First-principles data

| Compound | Space group | Theory | L* value | CIELAB a* | b* coordinate in CIELAB colour space | Chroma (C*ab) |
|---|---|---|---|---|---|---|
| tetragonal Ti2NbSi | P4/mmm | DFT (r2SCAN) | 81 | 0.00 | 3 | 3 |
| orthorhombic CaCuSn3 | Cmmm | DFT (r2SCAN) | 82 | 0.00 | 2 | 2 |
| orthorhombic Sc2Pt4AlSn | Amm2 | DFT (r2SCAN) | 76 | 3 | 5 | 6 |
| Mg6NiAg2 | P-62m | DFT (r2SCAN) | 89 | -1 | -3 | 3 |